Formula & Space group & Method & Exfoliation energy (E_exf) [meV/Å²] & Exfoliation energy [meV atom⁻¹] & Exfoliation energy relative to a lower-energy bulk stacking [meV/Å²] & Monolayer DOS at E_F [per eV per atom] & Single-layer band overlap [eV] \\
\hline
Nb₂MoS₆ & C2/m & r2SCAN+rVV10 & 22.9 & 74 & 24.8 & 0.25 & 0.16 \\